Calculations on RhCoAs2 (P21/m) with HSE06 yield a calculated band gap of 0.00 eV. Calculations on Ca2PdGa3 (Cm) with r2SCAN yield a calculated band gap of 0.00 eV.